Simulation summary

NiSbSe4 (space group P2/m) by r²SCAN+rVV10 => average volume of nickel atoms by Bader partitioning 10.8 Å³, average volume of antimony atoms by Bader partitioning 18.1 Å³, average volume of selenium atoms by Bader partitioning 27.1 Å³
M'-TmTaO4 by r²SCAN => average volume of thulium atoms by Bader partitioning 11.7 Å³, average volume of tantalum atoms by Bader partitioning 9.3 Å³, average volume of oxygen atoms by Bader partitioning 12.5 Å³
rhombohedral Pd4Al3Si (space group R3, #146) by r²SCAN => average volume of palladium atoms by Bader partitioning 20.3 Å³, average volume of aluminum atoms by Bader partitioning 6.5 Å³, average volume of silicon atoms by Bader partitioning 13.0 Å³
tetragonal TaNiPd6 (space group I4/mmm, #139) by r²SCAN => average volume of tantalum atoms by Bader partitioning 12.3 Å³, average volume of nickel atoms by Bader partitioning 11.4 Å³, average volume of palladium atoms by Bader partitioning 15.5 Å³
monoclinic La4Cu2N (space group C2/m, #12) by r²SCAN => average volume of lanthanum atoms by Bader partitioning 26.6 Å³, average volume of copper atoms by Bader partitioning 26.6 Å³, average volume of nitrogen atoms by Bader partitioning 15.4 Å³
monoclinic MnTa4C2S4 (space group P2/m, #10) by r²SCAN => average volume of manganese atoms by Bader partitioning 10.9 Å³, average volume of tantalum atoms by Bader partitioning 11.7 Å³, average volume of carbon atoms by Bader partitioning 11.8 Å³, average volume of sulfur atoms by Bader partitioning 21.9 Å³
orthorhombic CuCoZrS4 (space group Imma, #74) by r²SCAN => average volume of copper atoms by Bader partitioning 13.8 Å³, average volume of cobalt atoms by Bader partitioning 9.8 Å³, average volume of zirconium atoms by Bader partitioning 12.1 Å³, average volume of sulfur atoms by Bader partitioning 22.3 Å³
hexagonal CaZnSn (space group P63/mmc, #194) by r²SCAN => average volume of calcium atoms by Bader partitioning 15.3 Å³, average volume of zinc atoms by Bader partitioning 21.9 Å³, average volume of tin atoms by Bader partitioning 38.1 Å³
orthorhombic La5Pt2Al3 (space group Cmcm, #63) by r²SCAN => average volume of lanthanum atoms by Bader partitioning 27.3 Å³, average volume of platinum atoms by Bader partitioning 31.6 Å³, average volume of aluminum atoms by Bader partitioning 24.4 Å³
orthorhombic La2AgN (space group Cmcm, #63) by r²SCAN => average volume of lanthanum atoms by Bader partitioning 23.5 Å³, average volume of silver atoms by Bader partitioning 28.6 Å³, average volume of nitrogen atoms by Bader partitioning 15.6 Å³
Ba5Au4 (space group P21/c) by r²SCAN => average volume of barium atoms by Bader partitioning 31.8 Å³, average volume of gold atoms by Bader partitioning 41.5 Å³
hexagonal LaMg6In4 (space group P-6m2, #187) by r²SCAN => average volume of lanthanum atoms by Bader partitioning 29.1 Å³, average volume of magnesium atoms by Bader partitioning 8.5 Å³, average volume of indium atoms by Bader partitioning 47.8 Å³
Ba2LaSbO6 (space group R-3) by r²SCAN => average volume of barium atoms by Bader partitioning 23.8 Å³, average volume of lanthanum atoms by Bader partitioning 17.5 Å³, average volume of antimony atoms by Bader partitioning 8.9 Å³, average volume of oxygen atoms by Bader partitioning 14.6 Å³
tetragonal InGa8 (space group I4/mmm, #139) by r²SCAN => average volume of indium atoms by Bader partitioning 21.1 Å³, average volume of gallium atoms by Bader partitioning 18.5 Å³
monoclinic KMo2O2Cl6 (space group C2/m, #12) by r²SCAN+U+rVV10 => average volume of potassium atoms by Bader partitioning 19.8 Å³, average volume of molybdenum atoms by Bader partitioning 11.3 Å³, average volume of oxygen atoms by Bader partitioning 13.7 Å³, average volume of chlorine atoms by Bader partitioning 28.2 Å³
monoclinic Cs2Pu2HfSe6 (space group C2/m, #12) by r²SCAN+rVV10 => average volume of cesium atoms by Bader partitioning 38.4 Å³, average volume of plutonium atoms by Bader partitioning 21.6 Å³, average volume of hafnium atoms by Bader partitioning 13.5 Å³, average volume of selenium atoms by Bader partitioning 37.0 Å³
tetragonal Ca2Mn2Si3O12 (space group I41/acd, #142) by r²SCAN+U => average volume of calcium atoms by Bader partitioning 10.7 Å³, average volume of manganese atoms by Bader partitioning 6.7 Å³, average volume of silicon atoms by Bader partitioning 2.9 Å³, average volume of oxygen atoms by Bader partitioning 13.5 Å³
orthorhombic LiTl2Br3 (space group Pnma, #62) by r²SCAN+rVV10 => average volume of lithium atoms by Bader partitioning 3.8 Å³, average volume of thallium atoms by Bader partitioning 31.7 Å³, average volume of bromine atoms by Bader partitioning 38.5 Å³
orthorhombic Ba2SrAlGe2 (space group Ibam, #72) by r²SCAN => average volume of barium atoms by Bader partitioning 35.2 Å³, average volume of strontium atoms by Bader partitioning 24.1 Å³, average volume of aluminum atoms by Bader partitioning 13.0 Å³, average volume of germanium atoms by Bader partitioning 46.0 Å³
BaLaAuS3 (space group Pnma) by r²SCAN+rVV10 => average volume of barium atoms by Bader partitioning 25.2 Å³, average volume of lanthanum atoms by Bader partitioning 20.9 Å³, average volume of gold atoms by Bader partitioning 22.9 Å³, average volume of sulfur atoms by Bader partitioning 26.9 Å³
tetragonal Y5Rh4Pd (space group P4/mmm, #123) by r²SCAN => average volume of yttrium atoms by Bader partitioning 14.7 Å³, average volume of rhodium atoms by Bader partitioning 25.7 Å³, average volume of palladium atoms by Bader partitioning 26.0 Å³
triclinic C32H20Cl4F6N4NiS2 (space group P-1, #2) by r²SCAN+rVV10 => average volume of nitrogen atoms by Bader partitioning 21.2 Å³, average volume of hydrogen atoms by Bader partitioning 6.0 Å³, average volume of nickel atoms by Bader partitioning 13.0 Å³, average volume of carbon atoms by Bader partitioning 10.3 Å³, average volume of sulfur atoms by Bader partitioning 16.4 Å³, average volume of chlorine atoms by Bader partitioning 30.7 Å³
monoclinic C4H12N6NiS2 (space group P21/c, #14) by r²SCAN+rVV10 => average volume of nickel atoms by Bader partitioning 13.3 Å³, average volume of carbon atoms by Bader partitioning 7.4 Å³, average volume of nitrogen atoms by Bader partitioning 13.0 Å³, average volume of hydrogen atoms by Bader partitioning 4.6 Å³, average volume of sulfur atoms by Bader partitioning 26.3 Å³
tetragonal MgCoGe (space group P4/nmm, #129) by r²SCAN => average volume of magnesium atoms by Bader partitioning 6.2 Å³, average volume of cobalt atoms by Bader partitioning 14.0 Å³, average volume of germanium atoms by Bader partitioning 25.3 Å³